Simulation summary

revPBE predicts that FeIr3(111) surface (#221) (4.3 Å thick layer) (remark: doubtful) has a calculated band gap of 0.0 eV.
DFT-r2SCAN predicts that a neutral O vacancy (site 4 of 4) in KLaFeTaO6 (P4mm) (30-atom cell) (remark: not the ground state) has a density of states within about 0.4 eV of the Fermi level of 0.177 states/eV per atom, a spin polarisation near the Fermi level of -85.19 %, a net spin moment of the cell of 11.29 μB and a largest spin moment on one atom of 3.671 μB.
DFT-PBEsol predicts that Cu3Sn(0001) surface (#194) (6.3 Å thick layer) has a surface energy of 1.2 J/m².
DFT-PBEsol gives AlB3P4 (P-43m) a density of 2.782 g/cm³, a mean distance to the nearest neighbour of 2.050 Å, a lattice constant a of 4.783 Å, a mean distance from B to its 4 nearest neighbours of 2.024 Å and a mean distance from Al to its 4 nearest neighbours of 2.227 Å.
MACE-MPA-0 (machine-learned potential) gives Hf6O16SnZr (#38) a formation energy of -3.4 eV per atom.
DFT-PBE predicts that Ca2O6SnTi (#87) has a density of 4.665 g/cm³, a mean distance to the nearest neighbour of 2.073 Å, a lattice constant a of 5.523 Å, a lattice constant c of 8.000 Å, a mean distance from Ti to its 6 nearest neighbours of 1.968 Å and a mean distance from Sn to its 6 nearest neighbours of 2.058 Å.
DFT-PBEsol gives a two-dimensional crystal of ordered MoS1.5Te0.5 (remark: doubtful) an electron affinity of 3.6 eV.
DFT-PBEsol gives ordered Sn0.5Ge0.25Si0.25(010) surface (#8) (11.0 Å thick layer) a surface energy of 0.6 J/m².
DFT (LDA) gives ordered Cd0.5Zn0.5S(11-20) surface (#160) (5.9 Å thick layer) a surface energy of 0.5 J/m².
MACE-MPA-0 (machine-learned potential) predicts that Co3Ge2SiTi3 (#174) has a shear modulus (Hill average) of 71.85 GPa, a Young's modulus (Hill average) of 190.3 GPa, a highest zone-centre vibration of the computed cell of 408.6 cm⁻¹, a Poisson's ratio (Hill average) of 0.324, a longitudinal speed of sound in a polycrystal of 6.410 km/s and a transverse speed of sound in a polycrystal of 3.268 km/s.
DFT-r2SCAN gives BaO6SrTi2 (#225) an electron effective mass of 0.61 electron masses.
DFT-PBEsol gives Cd4Mg3Te8Zn (#119) an electron effective mass of 0.10 electron masses.
DFT-r2SCAN predicts that NiRuSi2(100) surface (#4) (13.7 Å thick layer) has a surface energy of 2.6 J/m².
SCAN predicts that Sn substituting for Bi (site 1 of 2) in Rh3Bi2S2 (C2/m) (25% Sn) has a density of states within about 0.4 eV of the Fermi level of 0.376 states/eV per atom.
DFT-PBE gives hafnium-site indium in Ba2HfO6Zr (#123) (1-in-4 replacement) a lattice constant a of 4.233 Å, a lattice constant c of 8.467 Å, a mean distance from the doped site to its 6 nearest neighbours of 2.184 Å and a change in volume per atom of 1.051 %.
DFT-PBEsol predicts that hexagonal-diamond Ge(10-10) surface (#194) (13.9 Å thick hydrogen-passivated film) has a surface energy relative to the bulk and H2 molecules of 0.336 J/m².